Calculated properties

compound, system, theory, remark, result
"non-crystalline W-P-Pt (18 at.% P and 8 at.% Pt, balance W)", -, r2SCAN, a learned potential made the glass, "vibrational specific heat (harmonic, T = 100 K) 0.103 J/(g K); vibrational specific heat (harmonic, T = 150 K) 0.125 J/(g K); vibrational specific heat (harmonic, T = 200 K) 0.137 J/(g K); vibrational specific heat (harmonic, T = 250 K) 0.144 J/(g K); vibrational specific heat (harmonic, T = 300 K) 0.148 J/(g K); vibrational specific heat (harmonic, T = 400 K) 0.152 J/(g K)"
amorphous Si91B9 oxynitride with 24% N, -, r2SCAN+rVV10, a learned potential made the glass, "vibrational specific heat (harmonic, T = 100 K) 0.234 J/(g K); vibrational specific heat (harmonic, T = 150 K) 0.386 J/(g K); vibrational specific heat (harmonic, T = 200 K) 0.519 J/(g K); vibrational specific heat (harmonic, T = 250 K) 0.634 J/(g K); vibrational specific heat (harmonic, T = 300 K) 0.731 J/(g K); vibrational specific heat (harmonic, T = 400 K) 0.881 J/(g K)"
Y₂O₃ glass, "Na interstitial, site-averaged, EF at the VBM, referenced to bcc Na", r2SCAN, the same calculation in HSE06 failed its lab check; a learned potential made the glass, ΔEf (charge state +1) -2.44 eV; ΔEf (charge state 0) 1.40 eV
"niobium titanium silicon oxide glass (Ti/(Nb+Ti+Si) = 0.47, Si/(Nb+Ti+Si) = 0.06)", -, r2SCAN+rVV10, a learned potential made the glass; this method failed its lab check; its conductivities tend to be low, harmonic (Allen-Feldman) thermal conductivity at 600 K 1.10 W m⁻¹ K⁻¹
hafnium lutetium oxide glass (Lu/(Hf+Lu) = 0.25), -, r2SCAN, a learned potential made the glass, DC dielectric constant 18.259
"non-crystalline Co-Fe-Hf (40 at.% Fe and 11 at.% Hf, balance Co)", -, r2SCAN, a learned potential made the glass, "vibrational specific heat (harmonic, T = 500 K) 0.341 J/(g K); vibrational specific heat (harmonic, T = 600 K) 0.344 J/(g K)"
amorphous Zr63Zn37 oxide, -, r2SCAN+rVV10, a learned potential made the glass, mass density (ρ) 5.59 g cm⁻³
"HfAlON glass (30.4 at.% Hf, 9.6 at.% Al, 30 at.% O and 30 at.% N)", -, r2SCAN+rVV10, a learned potential made the glass, average Born dynamical charge of aluminum 2.90 e; average Born dynamical charge of hafnium 4.80 e; average Born dynamical charge of nitrogen -3.19 e; average Born dynamical charge of oxygen -2.61 e
HfSiO₄ glass, "O vacancy, averaged over sites", r2SCAN, the same calculation in HSE06 failed its lab check; a learned potential made the glass, (1+/2+) CTL above the VBM 3.23 eV; (0/1+) CTL above the VBM 2.14 eV; (1−/0) CTL above the VBM 4.57 eV; (2−/1−) CTL above the VBM 4.57 eV; (0/2+) CTL above the VBM 2.68 eV; (2−/0) CTL above the VBM 4.57 eV
hafnium aluminum oxide glass (Al/(Hf+Al) = 0.35), -, r2SCAN+rVV10, a learned potential made the glass; this method failed its lab check; its conductivities tend to be low, κAF(300 K) 0.825 W m⁻¹ K⁻¹; thermal diffusivity α at 300 K 0.327 mm²/s
amorphous Zr87Y13 oxide, -, r2SCAN+rVV10, a learned potential made the glass; this method failed its lab check; its conductivities tend to be low, harmonic (Allen-Feldman) thermal conductivity at 600 K 1.23 W m⁻¹ K⁻¹
amorphous InGaZnO4, "O vacancy, mean over sites", r2SCAN, the same calculation in HSE06 failed its lab check; a learned potential made the glass, (0/2+) CTL above the VBM 1.91 eV
amorphous ZrO2, interstitial Ti, HSE06, this method failed its lab check; a learned potential made the glass, standard deviation of the (+4/+3) trap level above EV among sites 0.21 eV; standard deviation of the (+3/+2) trap level above EV among sites 0.28 eV; standard deviation of the (+2/+1) trap level above EV among sites 0.20 eV; standard deviation of the (+1/0) trap level above EV among sites 0.24 eV
"Se-Ge-Sb glass (31 at.% Ge and 31 at.% Sb, balance Se)", -, r2SCAN+rVV10, a learned potential made the glass, "vibrational specific heat (harmonic, T = 100 K) 0.202 J/(g K); vibrational specific heat (harmonic, T = 150 K) 0.236 J/(g K); vibrational specific heat (harmonic, T = 200 K) 0.252 J/(g K); vibrational specific heat (harmonic, T = 250 K) 0.260 J/(g K); vibrational specific heat (harmonic, T = 300 K) 0.265 J/(g K); vibrational specific heat (harmonic, T = 400 K) 0.270 J/(g K)"
tantalum bismuth oxide glass (Bi/(Ta+Bi) = 0.47), -, r2SCAN+rVV10, a learned potential made the glass, average Born dynamical charge of bismuth 4.39 e; average Born dynamical charge of oxygen -2.61 e; average Born dynamical charge of tantalum 6.07 e
silicon aluminum oxide glass (Al/(Si+Al) = 0.27), -, r2SCAN+rVV10, a learned potential made the glass, mass density (ρ) 2.39 g cm⁻³